Calculated properties

Crystal  Space group  Method  Result
pyrochlore Lu2V2O7  -  HSE06, on the structure from r²SCAN+U  electronic permittivity 5.55
TiGeSi(131) surface  Cmcm, No. 63  r²SCAN  surface energy 1.4 J/m²
SrNiTeO6  P312, No. 149  r²SCAN+rVV10  calculated band gap 1.7 eV
MgZn3S4  I-42m  HSE  net moment 0.0 μB per atom